Computed values

| formula | symmetry | system | theory | remark | result |
|---|---|---|---|---|---|
| bare Cu(111) surface | - | reaction [C4H9S]* + MoO2Cl2 → Cl* + [C4H9S]MoO2Cl at a full inhibitor layer of butanethiol (bound by BuSH → C4H9S* + ½ H2; 6.1 per nm²), 1.48 nm² supercell | optB88-vdW//r2SCAN+rVV10 | not checked against measurements | reaction energy (from the separated reactants to the separated products) 0.76 eV |
| amorphous InGaZnO4 of low density (4.75 g/cm³) | - | Zn atom (bonded to 4 O; 2.89 Å from the defect) at interstitial H (charge -1; as a hydroxyl; nearest metals Ga at 2.5 Å, Zn at 2.5 Å, Ga at 2.9 Å, Zn at 2.9 Å and Zn at 3.2 Å) | r2SCAN | such values missed their lab check; a learned potential made the glass; metals trap two of the electrons, and in HSE06 such forms are almost never as stable as charge +1; includes a lasting rearrangement of the glass | quadrupole coupling C_Q of ⁶⁷Zn 20.9 MHz; field-gradient asymmetry η 0.13 |
| polar orthorhombic hafnium oxide | Pca21 | C–F complex (C_O–F_O), minimum-energy configuration at every charge state | HSE06 | not checked against measurements | relaxation volume (charge +1, Fermi level at the valence band top) 7.2 Å³; relaxation volume (charge +1, Fermi level at the conduction band bottom) 8.6 Å³; slope of the formation energy with tensile biaxial strain in the (001) plane (charge +1, Fermi level at the valence band top) -96 meV/%; slope of the formation energy with tensile strain under uniaxial stress along [100] (charge +1, Fermi level at the valence band top) 20 meV/% |
| atomic Al adlayer on Ru(10-11) | - | surface cell area 0.93 nm² | optB88-vdW//rev-vdW-DF2 | not checked against measurements | mean formation energy per adsorbate (1.1 per nm², against Al(s)) -1.52 eV; mean formation energy per adsorbate (4.3 per nm², against Al(s)) -1.49 eV; mean formation energy per adsorbate (7.6 per nm², against Al(s)) -1.47 eV; mean formation energy per adsorbate (9.7 per nm², against Al(s)) -1.35 eV; mean formation energy per adsorbate (11.9 per nm², against Al(s)) -1.28 eV; mean formation energy per adsorbate (15.1 per nm², against Al(s)) -1.17 eV |
| one Ir atom on free-standing monolayer h-BN with a four-atom hole (one N and its three neighbours) | - | - | HSE06+rVV10 on r2SCAN+rVV10 geometries | the same calculation in r2SCAN+rVV10 missed its lab check | binding energy (at its deepest site, against the free atom, positive if bound) 8.38 eV; energy relative to an adatom on the pristine sheet (at its deepest site) -7.48 eV |
| Al2RhLi | Fm-3m | r2SCAN lattice parameters and atomic positions | r2SCAN | - | ballistic conductance per area (across the (001) plane) 0.899 ×10¹⁵ S/m²; ballistic conductance per area (across the (110) plane) 0.886 ×10¹⁵ S/m²; ballistic conductance per area (across the (111) plane) 0.899 ×10¹⁵ S/m² |
| the product complex of the gas-phase oxygen transfer MoO2I2 + CO → MoOI2 + CO2 | - | singlet | PBE0-D3(BJ)//ωB97X-D3(BJ) | not checked against measurements; spin-contaminated | enthalpy at 298 K relative to the separated reactants 23.4 kJ/mol |
| SiGe (F-43m) at a substitutional Bi doping level of 2.2×10²⁰ cm⁻³ (Ge-site dopant fraction x = 0.926%) | - | periodically doped ordered alloy, neutral impurities, r2SCAN cell parameters from before doping, excluding SOC | r2SCAN | not checked against measurements | number of free electrons per dopant 1 |
| bare Mo(110) surface | - | recoil ejection of Mo from the surface, kick along the outward normal to the Mo atom, which has 10 Mo-Mo bonds to the surface and is outermost, 0.84 nm² cell at 0 K | r2SCAN+rVV10 on r2SCAN geometries | the same calculation in r2SCAN missed its lab check on differences between elements' cohesive energies | frozen-atom removal energy (to take neutral Mo far away with every atom frozen) 7.75 eV |
| amorphous In-Ga-Zn-O (In:Ga:Zn = 2:2:1) | - | O atom (bonded to 3 In; 3.09 Å from the defect) at interstitial H (charge -1; as a hydroxyl; nearest metals Zn at 2.5 Å, In at 2.6 Å, In at 2.6 Å, Zn at 2.9 Å and Ga at 3.0 Å) | LAK on r2SCAN geometries | such values missed their lab check; a learned potential made the glass; metals trap two of the electrons, and in HSE06 such forms are almost never as stable as charge +1; includes a lasting rearrangement of the glass | quadrupole coupling C_Q of ¹⁷O 4.53 MHz |
| amorphous In-Ga-Zn-O (In:Ga:Zn = 3:1:2) | - | O atom (bonded to 3 In and 1 Zn; 3.56 Å from the defect) at interstitial H (charge -1; as a hydroxyl; nearest metals In at 2.6 Å, In at 2.6 Å, Ga at 2.7 Å, Zn at 2.8 Å and In at 3.1 Å) | HSE06 on r2SCAN geometries | such values missed their lab check; a learned potential made the glass; it may ionize in a larger cell; metals trap two of the electrons, and in HSE06 such forms are almost never as stable as charge +1 | quadrupole coupling C_Q of ¹⁷O 2.40 MHz |
| OH/NH-terminated β-Si3N4(0001) (6.0 OH/nm², 6.0 NH/nm²) | - | etch step (*N)2SiF2 + HF(g) + HF(g) → (*N)SiF3 + *NH + HF(g) (HF breaking the Si-N back bond, with a second HF as the proton's relay; once the site has reacted with 1 HF; the site also has a dative bond to *NH2), 1.50 nm² surface cell | r2SCAN+rVV10 | one edge is a state of the slab's back; the surface is metastable, as it has a lower form | highest occupied level of the slab (before the step, relative to vacuum) -6.40 eV; lowest unoccupied level of the slab (before the step, relative to vacuum) -1.82 eV |
| rocksalt (RS) AlN supercell with substitutional doping of 4.17 Be per 100 cations and 4.17 O per 100 anions | - | cell and ions relaxed to zero stress, single Al46Be2N46O2 SQS cell | r2SCAN | the same calculation in r2SCAN+rVV10 missed its lab check | energy relative to the wurtzite phase 349.7 meV per formula unit |
| OH-terminated α-cristobalite SiO2(101), 4.9 single SiOH/nm² | - | reaction O-WF5* + NH3 → O-WF4(NH2)* + HF (co-reactant's ligand exchange; following O-H* + WF6 → O-WF5* + HF; the grafted W is bonded to one O of the surface), 1.63 nm² surface cell | r2SCAN+rVV10 | not checked against measurements | adsorption energy before reaction (negative if bound) -0.84 eV; reaction energy (from the separated reactants to the separated products, at the best site found) 0.34 eV |
| the reaction RhH(CO)2* → RhH(CO)* + CO* on Rh(111) | - | - | rev-vdW-DF2 | - | Rh-O distance in the transition state (breaking bond) 3.20 Å; magnitude of the transition state's imaginary frequency (rigid slab) 64 cm-1; net Bader charge on the adsorbate in the transition state -0.39 e; zero-point correction to the forward barrier -0.01 eV |
| gas-phase electron-impact dissociative ionization e + TiCl3(OSiH3) → TiCl3⁺ + SiH3O + 2e | - | - | ωB97M-V//ωB97X-D3(BJ) | not checked against measurements | thermochemical threshold energy at 0 K 13.67 eV |
| NiSi | Pnma | MnP-type structure, axes b < a < c, in tension along [101], other stresses relaxed | r2SCAN | past the peak, where the crystal may have given way | volume change (at 4.1% tensile strain) 1.2 % |
| the gas-phase reaction AlH2(dmap) → AlH(dmap) + H | - | dmap: 1-dimethylamino-2-propoxide | CCSD(T)//PBE0-D3(BJ) | not checked against measurements | reaction enthalpy at 298 K 371.7 kJ/mol |
| HfF4(100) surface | - | reaction HfI* + F* + HI(g) → HfI2* + HF(g) at a top Hf atom (originally bonded to 6 F), 1.52 nm² surface cell | r2SCAN+rVV10 | not checked against measurements; a state may be metastable | reaction energy of the ligand's uptake 0.46 eV |
| one He atom on free-standing graphene with a 21.8° tilt boundary of pentagons and heptagons | - | - | transition-state theory on HSE06-D3(BJ) on r2SCAN+rVV10 geometries | not checked against measurements; rough, by a factor of ten or more; no tunnelling | log10 of the rate of crossing the barrier through the sheet in s⁻¹ (per opening, from the gas at 1 bar, 25 °C) -88.5; log10 of the rate of crossing the barrier through the sheet in s⁻¹ (per opening, from the gas at 1 bar, 400 °C) -35.6 |
| Al7InN8 | Cm | Co interstitial defect (Co_i), alloy with ordered site occupancies | r2SCAN | - | distance from the Co atom to its nearest neighbour, N (charge +3) 1.95 Å; distance from the Co atom to its nearest neighbour, N (charge +2) 1.95 Å; distance from the Co atom to its nearest neighbour, N (charge +1) 2.09 Å; distance from the Co atom to its nearest neighbour, N (charge 0) 1.86 Å; distance from the Co atom to its nearest neighbour, N (charge -1) 1.95 Å |
| the reaction Al(CH3CH(CH2)CH3)(hfac)* → Al(CH3CH(CH2)CH3)* + hfac* on Al-terminated θ-CuAl2(001) | - | hfac: hexafluoroacetylacetonate | harmonic transition-state theory on r2SCAN+rVV10//rev-vdW-DF2 | the same calculation in rev-vdW-DF2 missed its lab check on barriers; the barrier may be too low, as DFT didn't follow the whole path | log10 of the forward rate constant in s⁻¹ (200 °C) -1.7; log10 of the forward rate constant in s⁻¹ (300 °C) 1.0; log10 of the forward rate constant in s⁻¹ (400 °C) 2.9 |
| gas-phase reaction IrF4 → IrF3 + F | - | - | a collision-limit estimate on r2SCAN-D4//PBE0-D3(BJ) with Lindemann falloff | not checked against measurements | log10 of an upper bound on the rate constant in s⁻¹ (300 °C, in 100 Pa of N2) -22.1 |
| gas-phase ligand exchange MoO2Cl2 + Al(N(CH3)2)3 → MoO2(N(CH3)2)Cl + Al(N(CH3)2)2Cl | - | - | transition-state theory with Eckart tunneling on PW6B95-D3(BJ)//ωB97X-D3(BJ) | not checked against measurements; overstated, as the saddle lies below the reactants; the pair may be trapped as a complex | log10 of the rate constant in cm³ molecule⁻¹ s⁻¹ (100 °C, high-pressure limit) -9.7; log10 of the rate constant in cm³ molecule⁻¹ s⁻¹ (200 °C, high-pressure limit) -10.7; log10 of the rate constant in cm³ molecule⁻¹ s⁻¹ (300 °C, high-pressure limit) -11.6; log10 of the rate constant in cm³ molecule⁻¹ s⁻¹ (400 °C, high-pressure limit) -12.3 |